{"formula": "(010)-oriented Cu6 Ni1 Pt1 surface", "sg": "C2/m", "case": "5.5 Å film", "xc": "r²SCAN", "avg. NN distance rNN [Å]": 2.482, "separation of the film's two opposite outermost atomic planes [Å]": 3.785, "minimum atomic pair distance r_min [Å]": 2.432}
{"formula": "Sr2NiCu", "sg": "R3m", "case": "(11-20) surface, 8.3 Å film", "xc": "PBEsol", "D(E) averaged from about 0.2 eV below to about 0.2 eV above EF [states/eV per atom]": 0.761}